DFT results

compound & symmetry & method & remark & result \\
\hline
Zr6In2N & Fm-3m & r2SCAN & the magnetic order is undecided & total magnetic moment per atom 0.11 μ_B/atom \\
V4MnNiO12 & C2, monoclinic & r²SCAN+U & without scattering by spins & lattice thermal conductivity along the a axis at 300 K from the Boltzmann transport equation with r2SCAN+U 2.32 W m-1 K-1; lattice contribution to the thermal conductivity along b at 300 K (Peierls–Boltzmann equation, r2SCAN with a Hubbard U correction) 2.25 W m-1 K-1; c-axis lattice thermal conductivity at 300 K from the Boltzmann transport equation with r2SCAN+U 3.75 W m-1 K-1; maximum directional κL at 300 K from the r2SCAN+U phonon Boltzmann transport equation 3.75 W m-1 K-1; directionally averaged isotopically pure lattice thermal conductivity κ_lat at 300 K from the Boltzmann transport equation with r²SCAN+U 2.69 W m-1 K-1 \\